Calculated properties

Within HSE06+rVV10 on r2SCAN+rVV10 geometries, single Fe atom on S-deficient freestanding monolayer 1T-HfS2, one S atom removed from the top surface (remark: not checked against measurements; assumes that the spin changes freely) is found to have an activation energy for passing through the sheet from above, starting from the landing site of 1.87 eV and an Eb(bottom→top) through the sheet, referenced to the landing site of 1.76 eV. SrHg2 (space group Imma) (r2SCAN structure, axes a < b < c) was studied in LAK, where its Fermi velocity averaged over the Fermi surface equals 6.45 ×10⁵ m/s.